Q: What does rev-vdW-DF2 give for a lead dopant on a silver site (Pb_Ag) in tetragonal Pd5AgSi (space group P4/mmm) (1/4 substitution)?
A: The DOS near E_F (about ±0.4 eV) is 0.499 states/eV per atom.

Task: estimate the r2SCAN meta-GGA result for trigonal CoAg (space group P-3m1).
Answer: DOS near E_F (about ±0.4 eV) 0.662 states/eV per atom, spin polarization near the Fermi level -62.07 % and maximum local spin moment 2.019 μB